compound	space group	system	method	result
CuGeIrS4	Imma	-	HSE06+SOC	undoped Seebeck coefficient (900 K) -370 μV/K
tetragonal Ni14MnW	P4/mmm	-	r²SCAN+SOC	magnetic anisotropy constant -0.19 MJ/m³; magnetic anisotropy energy -0.016 meV per magnetic atom
tetragonal PdRh2V	P4/mmm	-	r2SCAN	mean spins by Hirshfeld partitioning (V) 0.87 μB
orthorhombic AuAg3La3	Imm2	-	r2SCAN	field gradient Vzz (Au) 27.6 ×10²¹ V/m²; field gradient's asymmetry (Au) 0.13; quadrupole coupling size (Au) 365 MHz; highest NQR line (Au) 183 MHz
rhombohedral ordered Bi2Te1.5S1.5	R3m	hole transport	HSE06+SOC	highest power factor over relaxation time (with a coefficient of at least 100 microvolt per K, 300 K) 2.6 ×10¹⁰ W/(m K² s); highest power factor over relaxation time (with a coefficient of at least 100 microvolt per K, 600 K) 4.4 ×10¹⁰ W/(m K² s)
P21 Te2O5(001) covered by P63/mmc CuS(0001)	-	-	r²SCAN+rVV10	shortest distance across 1.99 Å; interface dipole -0.36 eV
orthorhombic FeCr2N	Cmcm	-	r²SCAN+SOC	magnetic anisotropy constant 0.57 MJ/m³; magnetic anisotropy energy 0.051 meV per magnetic atom
orthorhombic Ir2La4Sb	Cmcm	-	r2SCAN	net magnetic moment 0.00 μB per atom